Calculated properties

Calculations on Mo3WN4 (Cmm2, orthorhombic) with PBEsol yield an electronic density of states near the Fermi level (within about 0.2 eV) of 0.537 states/eV per atom, a polycrystalline shear modulus in the Voigt-Reuss-Hill approximation of 180.6 GPa, a VRH Young's modulus of 468.4 GPa, a ν_H of 0.296, a longitudinal sound speed in the polycrystalline material of 7.529 km/s and an aggregate shear-wave velocity V_S of 4.049 km/s. Calculations on Zn3RuFe2 (P4/mmm, tetragonal) with r²SCAN yield an electronic density of states near the Fermi level (within about 0.2 eV) of 0.541 states/eV per atom, a spin polarization near the Fermi level of -54.09 %, a C11 of 134.8 GPa, a C12 of 167.6 GPa, a C13 of 122.5 GPa and a C33 of 234.2 GPa. Calculations on TaPt2 (Immm) with rVV10 yield an electronic density of states near the Fermi level (within about 0.2 eV) of 0.578 states/eV per atom and an average Fermi velocity of 5.549 10⁵ m/s. Calculations on Al6CuAg (P4/mmm, tetragonal) with HSE06 yield an electronic density of states near the Fermi level (within about 0.2 eV) of 0.286 states/eV per atom.